First-principles data

crystal & case & method & remark & d_min(Au-Au) in the cluster [angstrom] & minimum distance to surface Se atoms [angstrom] & Σq_Bader over the cluster atoms [e] & sum of the Hirshfeld spin moments of the cluster atoms [Bohr magnetons] & E_adh, frozen free-cluster reference (positive = bound) [eV] \\
\hline
Au_6 cluster on 1L-MoSe₂ & lowest-energy structure lying parallel to the surface & r²SCAN+rVV10 & the flat form isn't level & 2.62 & 2.57 & -0.18 & 0.0 & 2.68 \\